DFT results

crystal	space group	functional	remark	E_f [eV per atom]
Zr-Ti-Ru compound ZrTiRu	I4mm, No. 107	SOGGA	-	-0.42
cesium yttrium lutetium fluoride (CsYLuF₇)	Amm2, No. 38	DFT-LDA	doubtful: it includes the strain energy of another functional's geometry	-4.08
MgNaKSiS₄	I222, No. 23	GGA-PBEsol	-	-1.16
MgHg₄S₄Se	R3m, No. 160	HSE	-	-0.49
inverse perovskite InLa₃O	-	mBEEF	doubtful: it includes the strain energy of another functional's geometry	-1.58
Hf-Zr-Ti-Rh compound Hf₆ZrTiRh₄	I4mm, No. 107	PET-MAD-S 1.6 (machine-learned potential)	-	-0.62
LuSr₂AsO₆	Fm3̄m, No. 225	mBEEF	-	-2.87
Y2PtZn	P4/mmm	MACE-MPA-0 (machine-learned potential)	-	-0.80
zirconium tungsten silicide (ZrWSi)	Pnma, No. 62	GGA-PBEsol	-	-0.70
BaPO₃	R3m, No. 160	r2SCAN+D4	-	-2.46
Mo-Au compound MoAu₃	P6₃/mmc, No. 194	HSE	doubtful: it includes the strain energy of another functional's geometry	0.51
tantalum molybdenum carbide (TaMo₂C)	P6₃/mmc, No. 194	MACE-MPA-0 (machine-learned potential)	-	-0.04
BaPdCdGa	R3m	DFT-LDA	doubtful: it includes the strain energy of another functional's geometry	-0.46
potassium tantalum selenide (KTaSe₂)	P6̄m2, No. 187	RPA@r2SCAN	-	-1.07
titanium tungsten phosphide (TiWP₂)	P3̄m1, No. 164	r²SCAN	-	-0.82
BaCuIn5	P4/mmm	r²SCAN	-	-0.21
yttrium manganese silicide (YMnSi)	P4/nmm, No. 129	DFT-LDA	doubtful: it includes the strain energy of another functional's geometry	-0.55
Na₄H₂O₂BrCl	Pm, No. 6	r²SCAN	-	-1.66
La₂ZnSiO₆	R3̄, No. 148	MACE-MPA-0 (machine-learned potential)	-	-3.00
Hf-Au-Zn compound HfAuZn₂	F4̄3m, No. 216	rSCAN	-	-0.30
GaAl₆N₃As₄	R3m, No. 160	rVV10	-	-0.44
Zr₃Te₂S₂Se₂	Cm, No. 8	rVV10	-	-1.27
lead cadmium telluride (Pb₄CdTe₅)	I4/mmm, No. 139	r²SCAN	-	-0.47
Ca-Rh-Cu compound CaRhCu₄	F4̄3m, No. 216	GGA-PBEsol	-	-0.06
InNb₄B₂P	P6̄m2, No. 187	optB88-vdW	-	-0.62
Ga₂SSe₂	Cm, No. 8	r²SCAN	-	-0.73
bismuth niobate	P2/c, No. 13	GGA-PBEsol	-	-2.18
HfPtS2	R-3m	PET-OMat-S (machine-learned potential)	-	-0.86
Ta-W compound Ta₅W	Cmmm, No. 65	RPA@r2SCAN	-	-0.01
cesium gallium sulfide (CsGaS₂)	I4/mcm, No. 140	r²SCAN	-	-1.16
Sc-Pd-Cu-Sn compound ScPdCuSn	F4̄3m, No. 216	DFT-LDA	-	-0.67
cesium silver chloride (CsAgCl₂)	P4/nmm, No. 129	optPBE-vdW	-	-1.44